Simulation summary

## LiSi (I41/a), electrons
HSE06+SOC results
largest ratio of power factor to scattering time at 300 K with a thermopower of at least 100 μV/K in magnitude: 12 ×10¹⁰ W/(m K² s)

## As1 I1 Se1 (P2_1/c), negative charge carriers (e⁻)
r2SCAN+SOC results
maximum power factor divided by relaxation time at 300 K: 7.7 ×10¹⁰ W/(m K² s)
maximum power factor divided by relaxation time at 600 K: 18 ×10¹⁰ W/(m K² s)
maximum power factor divided by relaxation time at 900 K: 26 ×10¹⁰ W/(m K² s)

## Ba1 Ge2 Ru2 (Fddd), p-type conduction
r2SCAN+SOC results
remark: The undoped crystal's own electrons and holes change the coefficient by 10 μV/K or more up to 10²¹ per cm³ at 300 K, up to 10²¹ at 600 K and up to 10²¹ at 900 K, and the second set's often at heavier doping and lower temperature too. Those values hang on the overlap, and on giving electrons and holes the same relaxation time. HSE06 gives these bands no gap
maximum power factor divided by relaxation time at 300 K: 8.4 ×10¹⁰ W/(m K² s)
maximum power factor divided by relaxation time at 600 K: 12 ×10¹⁰ W/(m K² s)
maximum power factor divided by relaxation time at 900 K: 9.5 ×10¹⁰ W/(m K² s)

## Al2 O7 Si1 Sr2 (P2_1), p-type conduction
HSE06+SOC results
remark: The holes are so heavy that they may hop rather than move in bands, which the calculation assumes
maximum power factor divided by relaxation time at 300 K: 8.3 ×10¹⁰ W/(m K² s)
maximum power factor divided by relaxation time at 600 K: 9.7 ×10¹⁰ W/(m K² s)
maximum power factor divided by relaxation time at 900 K: 9.6 ×10¹⁰ W/(m K² s)